With DFT (PBEsol), we obtain for Hf3Si3N8 (Pm) a CBM effective mass of 0.68 m_0.

With PW91, we obtain for a (110) film of Ca (about 10 Å thick) a workfunction of 2.8 eV.

With optB88-vdW, we obtain for the (001) surface of rocksalt PbSe (6.2 Å thick) an E_surf of 0.3 J/m2.

Calculations on As_Se in a sheet of HfZr2Se6 (1 in every 24 substituted) with DFT (PBEsol) yield a workfunction of 5.7 eV.